Computed values

Within RPBE on rescaled r²SCAN geometries, F trapped at a vacancy of Ni in Ni3Al (Pm-3m) (remark: not checked against measurements; run without spin, though r2SCAN would give the crystal moments) is found to have a base-10 logarithm of the number of vacancies per host atom needed to bind half of the fluorine atoms at 100 °C of -33.1, a base-10 logarithm of the number of vacancies per host atom needed to bind half of the fluorine atoms at 400 °C of -19.0 and a base-10 logarithm of the number of vacancies per host atom needed to bind half of the fluorine atoms at 800 °C of -12.5.

Within HSE06, substitutional N at the O site in amorphous InGaZnO4 (original O-site coordination: Ga, Zn and In at 1.81, 2.00 and 2.10 Å, respectively) (remark: a learned potential made the glass; not checked against measurements, and a related check on crystals missed; one site in one model) is found to have a (+1/-1) level relative to the valence band maximum of 1.65 eV.

the reaction CH3O* → HCHO* + H* on Si-terminated ZrSi2(021) (axes c < a < b) was studied in r²SCAN+rVV10//rev-vdW-DF2 (remark: the same calculation in rev-vdW-DF2 missed its lab check), where its activation energy from the adsorbed reactant equals 1.74 eV.

a near-interface Si dangling bond with three N back-bonds at Si3N4 on both polar faces of Al0.25Ga0.75N (5.1 Å into the amorphous Si3N4 from interface 2, the N face, (000-1), of Al0.25Ga0.75N against Si3N4, total charge 0, reaction: Si-H + H′2 → Si-H′ + HH′) was studied in r2SCAN (remark: one path at one site in one model; not checked against measurements), where its E(initial) w.r.t. isolated passivated site (q = 0) + gas-phase H2 equals 0.46 eV and its energy of the transition state with respect to a lone neutral passivated site and a free H2 molecule equals 2.74 eV.

The reaction N-H* + SiMe3(NMe2) → N-SiMe2(NMe2)* + CH4 (first ligand exchange) on β-Si3N4 (0001) surface with NH2 and NH densities of 6.0 and 6.0 nm⁻², respectively (cell cross-section 1.50 nm² parallel to the surface) was studied in RPBE//r²SCAN+rVV10 (remark: r2SCAN+rVV10 missed its lab check on barriers), where its energy barrier measured from the adsorbed state equals 3.17 eV, its apparent barrier referenced to separated reactants equals 3.37 eV, its Ea,rev (from adsorbed products) equals 3.36 eV and its energetic span of the reaction path, desorption included (largest rise from any state to a later one) equals 3.37 eV.

gaseous Hf(NMe2)3(OMe) (name: tris(dimethylamido)(methoxo)hafnium) was studied in ωB97X-D3(BJ), where its Hf–N distance (center to ligand) equals 2.042 Å, its d(Hf–O) equals 1.950 Å, its N-Hf-N bond angle (min.) equals 107 °, its largest N–Hf–N bond angle equals 108 ° and its N-Hf-O bond angle equals 111 °.

Within scalar-relativistic r²SCAN, the O–In pair (neutral atoms, isolated) (lowest electronic state identified) is found to have a ΔE from the lowest to the next-lowest electronic configuration found at R = 0.7 Å of 0.24 eV, a ΔE from the lowest to the next-lowest electronic configuration found at R = 0.8 Å of 0.71 eV, a ΔE from the lowest to the next-lowest electronic configuration found at R = 0.9 Å of 0.86 eV, a ΔE from the lowest to the next-lowest electronic configuration found at R = 1 Å of 0.02 eV and a ΔE from the lowest to the next-lowest electronic configuration found at R = 1.8 Å of 0.81 eV.

parallel bilayer WS2 on the sliding pathway with initial state AbA BcB and final state AbA CaC (sites labeled bottom to top, uppercase for anions and lowercase for cations) was studied in optB86b-vdW (remark: not checked against measurements; sensitive to the choice of valence shells), where its line energy of a shear domain wall in the Frenkel-Kontorova model equals 0.969 eV/nm, its tensile domain wall energy (Frenkel-Kontorova model) equals 1.540 eV/nm and its tensile domain-wall width w from the Frenkel-Kontorova (FK) model equals 6.87 nm.

Within B2GP-PLYP-D3(BJ)//ωB97X-D3(BJ), gaseous Cr(CO)2⁻ (quartet, anion of: dicarbonylchromium) (remark: the doublet is spin-contaminated, so the true gap may differ much; a ground state's spin is unsure) is found to have an electronic energy of the doublet relative to the quartet of 0.51 eV.

gaseous Si(NH2)(OMe) (name: amido(methoxo)silicon) was studied in binary-encounter-Bethe (BEB) theory on Hartree-Fock orbitals with an ωB97M-V threshold (remark: not checked against measurements), where its maximum of the total ionization cross section σ_ion(E) for electron collisions equals 9.90 Å² and its E(σ_max) for electron-impact ionization equals 75 eV.

the fcc Al(111) / about 10 Å of melt-quenched TaN / fcc Al(111) junction (mean of 3 small samples, listed from the bottom up, close-packed rows parallel, the two leads twinned) was studied in r2SCAN (remark: this method missed its lab check; a learned potential made the glass; the film is partly ordered), where its rigid work of separation at the weakest rigid cut equals 1.78 J m-2.

Within HSE06-D3(BJ)//r²SCAN+rVV10, the reaction SiH4(g) + Cl* → H* + SiH3Cl(g) (exchange with a surface group; the two bonds swap partners) at a surface Si atom on Cl-covered Si(001)-2×1, strained by −1.5% in its plane (2.29 nm² cell) (remark: not checked against measurements) is found to have an adsorption energy of the reactant before it reacts (negative values mean binding) of -0.18 eV, a ΔE_rxn from the separated reactants to the separated products of 0.02 eV and an energy change from separated reactants to products still adsorbed on the surface of 0.11 eV.